Relaxed structures from a DFT study of interstitial N near the interface of SiO2 on Si3N4

They can include metastable forms and reference structures, such as a clean host or a free molecule. Learned potentials proposed many of the starting structures, and made any amorphous part.

A periodic cell (H22N163O150Si194, charge -1), relaxed in HSE06:
529
Lattice="11.3 11.3 0 -11.3 11.3 0 0.0291 0.0511 25.4063" pbc="T T T"
O 6.302 10.144 0.143
O -4.995 10.15 0.14
Si -4.433 8.629 0.243
Si 6.866 8.625 0.245
Si -8.082 9.729 0.302
Si 3.219 9.727 0.312
O -0.809 10.592 0.337
O 10.494 10.589 0.325
O -2.273 17.191 0.348
N 1.791 17.774 0.349
O -2.278 5.895 0.359
N 1.797 6.479 0.358
N -0.579 7.873 0.441
N -0.582 19.172 0.44
Si -1.66 2.262 0.7
Si -1.672 13.561 0.712
O 5.014 5.913 0.78
N -7.105 8.372 0.811
N 4.195 8.364 0.818
O 4.999 17.225 0.792
N 1.679 9.272 0.884
N 1.678 20.571 0.873
O -0.212 2.96 0.951
O -0.225 14.261 0.956
Si 1.158 2.036 1.067
N -7.519 11.147 1.083
N 3.781 11.144 1.088
Si 1.145 13.337 1.063
Si -5.151 16.091 1.075
Si 6.132 16.103 1.086
N -2.993 3.105 1.295
Si 3.489 3.843 1.334
Si -5.788 10.916 1.285
Si 5.512 10.913 1.288
N -3.006 14.401 1.311
Si 3.483 15.136 1.322
Si -1.285 6.619 1.414
Si -1.289 17.913 1.412
N -5.027 12.34 1.633
N 6.275 12.34 1.618
O 2.557 13.847 1.665
O -8.738 13.854 1.682
N -6.201 14.815 1.722
N 5.093 14.817 1.72
N -4.672 7.969 1.827
N 6.628 7.965 1.831
N -2.035 12.18 1.844
N 9.27 12.181 1.827
Si -0.678 11.136 1.895
Si 10.625 11.136 1.883
N -0.088 5.518 2.011
Si 1.532 6.144 1.981
N -0.094 16.812 2.011
Si 1.525 17.437 1.971
Si -3.524 12.903 2.098
Si 7.78 12.906 2.076
N 0.683 0.89 2.214
N 0.673 12.196 2.221
N 2.724 4.973 2.346
N 2.718 16.267 2.33
N -4.184 5.291 2.43
Si -6.265 8.423 2.374
Si 5.035 8.419 2.381
N -4.182 16.585 2.429
Si 1.308 9.203 2.583
Si 1.307 20.499 2.572
Si -5.779 13.462 2.732
Si 5.523 13.461 2.718
Si -3.26 3.902 2.807
N -6.095 10.062 2.798
N 5.205 10.059 2.802
Si -3.264 15.199 2.825
N -0.313 21.079 2.85
N -2.146 7.117 2.895
N -0.313 9.779 2.862
Si -7.543 11.028 2.883
Si 3.755 11.026 2.886
N -2.151 18.405 2.898
H -1.024 20.362 2.942
Si -3.9 6.932 2.954
H -1.025 9.064 2.953
Si -3.906 18.224 2.958
N 1.481 7.553 3.085
N 1.474 18.85 3.072
N -4.226 13.851 3.431
N 7.078 13.854 3.408
Si -0.316 4.63 3.465
H 3.621 6.897 3.477
N -8.915 10.19 3.507
N 2.381 10.196 3.516
Si -0.319 15.921 3.467
H 3.629 18.191 3.473
N -6.993 12.573 3.635
N 4.31 12.573 3.618
N 0.878 3.431 3.742
N -1.806 3.861 3.742
N -6.892 7.495 3.685
N 4.408 7.487 3.693
N 0.881 14.73 3.737
Si 0.712 1.699 3.829
Si 0.709 13.001 3.841
N -1.807 15.149 3.754
Si 2.385 15.543 3.842
Si 2.383 4.245 3.856
H -1.561 1.896 4.118
H -1.565 13.186 4.139
N -0.831 1.28 4.44
Si -1.639 6.736 4.536
N -0.825 12.599 4.487
Si -1.648 18.01 4.537
N -0.137 6.008 4.646
N -4.469 7.395 4.572
N 6.822 7.375 4.582
N -0.138 17.299 4.646
N 2.415 5.671 4.737
Si 1.347 6.926 4.734
N 2.421 16.974 4.715
Si 1.345 18.222 4.72
N -9.337 12.444 4.9
N 1.971 12.452 4.895
N 3.427 3.529 5.002
N 3.442 14.832 4.979
N -2.857 5.575 5.112
Si -9.403 10.72 5.097
Si 1.891 10.731 5.112
Si -7.774 13.165 5.113
Si 3.534 13.168 5.093
N -2.869 16.849 5.116
Si -6.05 7.217 5.155
Si 5.24 7.204 5.168
H 7.447 13.757 5.189
H -3.89 13.755 5.26
Si -2.264 4.04 5.461
Si -2.27 15.319 5.479
N 0.331 10.446 5.704
N 0.331 21.712 5.668
N -2.029 7.804 5.842
Si -1.001 11.649 5.845
Si 10.287 11.604 5.771
N -2.038 19.071 5.844
Si -3.507 6.873 5.918
N 8.093 14.008 5.945
Si 3.318 16.297 5.946
Si -3.519 18.145 5.927
Si 3.303 4.994 5.973
N 4.866 5.661 6.03
N -3.23 14.012 6.001
N 4.877 16.975 6.002
N 1.855 7.703 6.216
N -8.224 10.149 6.233
N 3.076 10.145 6.232
N 1.861 19.004 6.198
N -2.362 10.706 6.309
N 8.93 10.669 6.259
H -0.47 5.039 6.393
H -5.743 10.68 6.443
H 5.565 10.67 6.35
H -0.451 16.299 6.393
N -6.23 8.286 6.544
N 5.061 8.274 6.555
N 4.208 12.83 6.648
N -1.132 4.325 6.666
N -7.121 12.839 6.689
N -1.13 15.603 6.672
Si -7.94 8.527 6.786
Si 3.352 8.532 6.803
Si -1.983 9.102 6.91
Si 4.308 11.126 6.939
Si -2.006 20.376 6.889
Si -7.022 11.136 6.978
N -0.571 0.847 7.309
N 2.288 16.474 7.346
N 2.27 5.177 7.378
N -4.293 6.572 7.386
Si 0.372 10.658 7.416
N -0.555 12.16 7.395
Si -5.508 16.57 7.446
Si 5.806 16.579 7.413
N -4.303 17.857 7.4
Si 0.35 21.935 7.376
Si 7.483 13.786 7.531
Si -3.809 13.788 7.605
N 6.089 14.855 7.602
N 7.693 9.16 7.727
Si 7.99 10.893 7.729
N -5.228 14.843 7.678
Si 1.835 18.091 7.725
Si 1.822 6.804 7.753
Si -4.964 8.152 7.847
N -3.59 9.171 7.753
Si -3.288 10.908 7.793
Si 6.321 8.14 7.856
N 6.815 12.163 7.871
N -0.543 20.578 7.942
N -0.519 9.287 7.963
N -4.492 12.169 7.952
Si 4.705 13.853 8.041
N -9.677 11.504 8.143
Si -6.623 13.852 8.101
N 1.646 11.516 8.167
N 0.582 3.156 8.274
Si -1.048 3.799 8.254
N 3.166 7.694 8.324
N 0.614 14.451 8.252
Si -1.024 15.069 8.258
N 3.167 18.994 8.308
Si 0.524 1.491 8.41
N -2.37 2.714 8.502
Si 0.554 12.795 8.521
Si 1.948 4.07 8.636
N -2.35 13.998 8.557
Si 1.982 15.357 8.603
N -7.1 10.847 8.7
N 4.25 10.828 8.653
N 3.307 14.402 8.829
N 4.916 16.846 8.826
N 4.899 5.549 8.858
N -8.042 14.392 8.883
N 0.588 18.243 8.919
N 0.586 6.973 8.957
N -2.384 11.161 9.229
N 8.874 11.161 9.177
Si -5.648 11.669 9.242
Si 5.678 11.668 9.194
Si 0.271 8.637 9.33
Si 0.236 19.889 9.289
Si 4.293 7.025 9.445
N -5.692 8.153 9.444
Si -8.718 10.964 9.435
Si 2.631 10.987 9.444
Si 4.303 18.315 9.416
N 5.612 8.154 9.467
N -1.08 4.865 9.592
Si 9.4 12.757 9.58
N 5.154 13.175 9.636
N -1.067 16.161 9.579
H -6.031 16.293 9.619
H 5.249 16.263 9.583
Si -1.849 12.763 9.684
N -6.226 13.154 9.718
N 1.726 9.557 9.878
N 1.68 20.841 9.863
N -0.22 1.262 9.966
H -1.953 4.902 10.096
N -0.156 12.671 10.109
N 1.74 16.137 10.13
N 1.692 4.842 10.162
Si 0.236 5.764 10.206
H -1.861 16.039 10.19
Si 0.267 17.025 10.182
N -4.859 10.625 10.287
N 6.461 10.656 10.286
Si -7.756 13.599 10.419
Si 3.626 13.592 10.363
N 2.532 12.286 10.614
Si -3.281 11.158 10.674
Si 8.045 11.171 10.666
N -8.907 12.288 10.671
Si -5.481 9.13 10.837
Si 5.849 9.156 10.847
N -0.378 8.742 10.914
N -0.404 19.954 10.877
N 3.853 6.506 11.035
H -2.49 7.118 11.015
N -2.944 12.852 10.996
N 8.435 12.867 10.975
N 3.87 17.807 11.004
H -2.507 18.306 11.036
Si 2.908 5.04 11.347
Si 2.966 16.317 11.305
Si 0.639 0.846 11.366
Si 1.186 9.305 11.487
Si 1.159 20.49 11.458
Si 0.762 12.411 11.618
N 3.802 14.827 11.598
N -7.665 14.786 11.709
N -0.148 6.288 11.835
Si -1.32 7.598 11.767
N -0.124 17.524 11.818
Si -1.327 18.802 11.754
O -4.35 8.696 11.946
O 7.036 8.741 11.912
N -6.893 9.173 11.893
N 4.46 9.192 11.927
N -2.715 10.709 12.237
N 8.7 10.742 12.218
Si -7.556 7.622 12.299
Si 3.744 7.657 12.318
N -10.387 10.657 12.265
N 1.026 10.757 12.303
N 2.029 8.043 12.395
N 2.019 19.294 12.398
Si -2.37 12.411 12.53
Si 9.08 12.451 12.48
N -0.521 1.582 12.588
N -0.752 12.745 12.696
O 1.693 13.45 12.695
O 2.267 16.708 12.737
O 2.211 5.439 12.77
Si 1.144 6.654 12.923
O -5.718 16.021 12.939
O 5.652 16.041 12.922
Si 1.156 17.873 12.913
Si -3.969 9.908 13.003
Si 7.432 9.928 12.991
N -5.308 11.039 13.042
N 6.087 11.049 13.039
Si 4.566 14.825 13.173
N -1.701 8.199 13.328
Si -6.768 10.214 13.315
Si 4.593 10.257 13.341
Si -6.82 14.841 13.256
N -1.69 19.435 13.305
H -1.182 9.053 13.503
O -8.104 11.101 13.539
O 5.458 13.547 13.546
H -1.125 20.253 13.499
O 3.279 11.155 13.636
O -6.002 13.513 13.604
N -6.648 7.039 13.732
N 4.648 7.05 13.749
O -3.391 12.898 13.718
O 8.06 12.911 13.677
Si -9.662 10.717 13.8
N 1.128 14.19 13.844
Si -5.283 5.962 13.906
O -3.835 6.748 13.913
Si 1.696 10.784 13.853
Si 6.52 12.435 13.947
Si -5.306 17.255 13.904
O -3.857 18.041 13.875
Si -4.912 12.413 13.981
Si 0.097 1.873 14.129
O 1.183 3.056 14.178
Si -0.078 13.044 14.175
O 0.839 6.894 14.511
Si -2.9 7.961 14.523
O 3.578 14.971 14.5
O 0.819 18.134 14.492
Si -2.892 19.222 14.503
O 3.563 3.769 14.622
N 7.584 9.431 14.638
O -10.431 11.84 14.634
N -3.802 9.427 14.656
O 1.6 9.411 14.682
O 0.729 11.728 14.735
O 1.443 20.691 14.669
N -6.525 9.517 14.9
N 4.866 9.528 14.908
O -1.052 2.189 15.198
Si -6.821 7.883 15.226
Si 4.521 7.905 15.248
Si 2.191 14.453 15.199
O -1.07 13.559 15.312
O -5.102 16.453 15.311
O 6.177 16.464 15.321
Si 2.218 3.29 15.413
Si 1.493 19.28 15.436
Si 1.553 8.018 15.457
O -5.032 11.8 15.493
O 6.4 11.824 15.462
Si -5.092 10.16 15.638
Si 6.301 10.182 15.619
O 3.01 18.879 15.8
O 3.062 7.594 15.852
O -2.199 19.027 15.949
O -2.192 7.795 15.967
O 2.424 13.095 16.131
O -8.898 13.174 16.238
O 1.344 15.469 16.233
O -5.712 7.389 16.329
O 5.64 7.383 16.332
O 1.486 4.353 16.446
Si -4.986 5.974 16.705
Si -4.971 17.251 16.704
Si -1.072 1.995 16.792
O -0.823 5.802 16.835
O -0.815 17.052 16.81
O 0.828 8.233 16.88
Si -1.084 13.284 16.888
O 0.807 19.512 16.873
Si -2.017 6.811 17.231
O 6.195 9.961 17.236
O -2.564 12.769 17.204
O 8.745 12.833 17.157
Si -2.007 18.057 17.223
O 0.072 0.973 17.271
O -3.494 6.126 17.321
O -5.197 9.933 17.255
Si 1.703 12.19 17.314
O 0.096 12.295 17.332
Si 0.176 15.883 17.326
O -3.484 17.375 17.34
Si 0.179 4.667 17.395
Si -9.624 12.191 17.36
O -0.757 3.371 17.539
O -9.355 10.567 17.461
O 1.961 10.57 17.478
O -0.819 14.661 17.656
O -5.834 16.396 17.728
O 5.483 16.425 17.756
Si 1.214 9.251 18.091
Si 1.214 20.535 18.076
O -6.629 14.071 18.387
O 4.735 14.083 18.384
Si 7.986 13.081 18.549
Si -5.496 10.739 18.632
Si 5.853 10.764 18.604
O 2.308 12.897 18.647
Si -3.355 13.048 18.569
O -4.04 14.515 18.598
O 7.312 14.553 18.6
O -1.633 18.782 18.644
O -1.658 7.517 18.66
O -0.211 9.692 18.732
O 4.397 11.45 18.737
O -4.499 11.971 18.735
O 6.846 12.001 18.724
O -9.048 12.855 18.725
Si -5.508 15.189 18.731
Si 5.836 15.21 18.741
O -0.206 20.971 18.73
O -6.947 11.435 18.788
O 0.708 16.331 18.782
O 0.578 5.086 18.89
Si -7.489 12.923 19.139
Si 3.851 12.934 19.101
O 2.09 8.406 19.195
O 2.114 19.7 19.167
Si -1.33 8.849 19.544
Si -1.321 20.115 19.535
O -2.279 12.77 19.731
O 9.069 12.782 19.703
O 8.563 9.546 19.768
O -2.745 9.583 19.784
O 6.042 9.831 19.922
O -5.277 9.813 19.951
O 3.834 6.568 20.21
O -5.568 15.921 20.165
O 5.771 15.924 20.182
O 3.848 17.856 20.2
Si 0.757 16.231 20.399
Si 2.504 18.752 20.443
Si 0.73 4.968 20.488
Si 2.499 7.472 20.472
O 1.832 3.808 20.721
O -7.399 13.396 20.679
O 3.913 13.377 20.655
O 1.85 15.081 20.695
Si 7.374 9.829 20.846
O 1.304 17.71 20.833
O 1.309 6.436 20.91
Si -3.937 9.833 20.866
O -0.7 20.025 21.047
Si 4.836 5.611 21.073
O -0.705 8.747 21.053
Si 4.846 16.903 21.074
Si 8.981 12.274 21.234
O -0.636 15.812 21.191
O -0.651 4.541 21.282
Si -2.345 12.277 21.264
Si 3.124 3.241 21.507
O -3.646 11.31 21.521
O 7.678 11.31 21.484
Si 3.137 14.52 21.489
O 10.246 11.344 21.604
O -1.072 11.356 21.63
O 2.867 8.447 21.724
O 2.85 19.718 21.71
O 3.995 15.822 21.936
O 3.989 4.539 21.95
O -5.514 6.523 21.988
O 5.791 6.524 21.977
O -4.031 8.695 22.014
O 7.258 8.706 22.006
O -2.337 13.704 22.034
O 8.972 13.69 22.026
Si -0.467 9.95 22.143
Si -0.463 21.236 22.131
O 1.111 10.254 22.371
Si -1.247 14.86 22.404
O 1.115 21.54 22.359
Si -1.261 3.545 22.451
O -8.644 13.771 22.821
O 2.662 13.76 22.809
Si -4.493 7.392 22.879
Si 6.802 7.401 22.873
O -0.015 2.69 22.997
Si 2.181 9.199 22.969
O -0.006 14.003 22.96
Si 2.18 20.481 22.957
O -3.213 6.479 23.282
O -3.213 17.797 23.275
O -1.167 9.455 23.508
O -1.169 20.753 23.498
O -1.953 15.659 23.631
Si 1.403 2.95 23.686
O -1.982 4.32 23.679
Si 1.405 14.25 23.667
O 1.455 15.926 23.743
O 1.447 4.627 23.758
O 1.271 8.143 23.802
O 1.265 19.434 23.795
O 3.672 6.546 24.016
O 3.674 17.849 24.013
O -8.087 9.808 24.053
O 3.214 9.821 24.066
Si -2.966 5.358 24.438
N -5.19 7.786 24.394
N 6.107 7.788 24.392
Si -2.952 16.664 24.417
Si 2.535 5.509 24.593
Si 2.537 16.808 24.584
H -1.749 1.834 24.732
H -1.766 13.143 24.74
O 1.498 1.897 24.913
O 1.477 13.206 24.904
O -4.375 4.766 25.024
O -4.355 16.057 25.011
Si -6.595 7.167 25.138
Si 4.707 7.163 25.14
Si -1.342 9.271 25.098
Si -1.343 20.568 25.09
O 3.348 4.242 25.193
O 3.355 15.541 25.181
Si 1.075 7.996 25.395
O -2.86 8.884 25.356
O 8.438 8.883 25.353
Si 1.071 19.291 25.388
